- elementary step CH3CH2I* → C2H5* + I* on CH3-covered Ru(0001) with 5.9 preadsorbed CH3 per nm², A = 1.02 nm²: harmonic transition-state theory on RPBE//rev-vdW-DF2 (remark: any barrier to entering the layer is left out) log₁₀ of the reaction probability per gas-surface collision at 300 °C, without blocking by the layer -4.8
- reaction Mo(CH2CHCH2)Cp(CO)2* → Mo(CH2CHCH2)(CO)2* + (Cp)* on Mo(110) precovered with 1.1 (Cp) per nm², A = 1.75 nm²: harmonic transition-state theory on rev-vdW-DF2 (remark: this method missed its lab check on clean surfaces' barriers; the saddle has no imaginary mode on a rigid slab; a lower path may have been missed; DFT didn't follow the whole path; may be too fast, as any rise to the separated fragments isn't counted) log₁₀ of the reaction probability per gas-surface collision at 300 °C, without blocking by the layer 0.0